DFT results

Within hybrid DFT (HSE06), Si on Al's site next to a vacancy of O in θ-Al2O3 (C2/m) (charge 0, spin 1/2, on the Al site with 4 O at a mean 1.77 Å and the O site with 3 Al at a mean 1.79 Å, about C1 symmetry, nucleus: Al with 5 O at 1.87 to 2.04 Å, with the most spin) (remark: the isotropic part lacks core polarization) is found to have an aluminum-27 A-tensor principal value closest to zero of 517 MHz, an intermediate-magnitude principal value of the ²⁷Al hyperfine tensor of 517 MHz and a largest-magnitude principal value of the ²⁷Al hyperfine tensor of 585 MHz.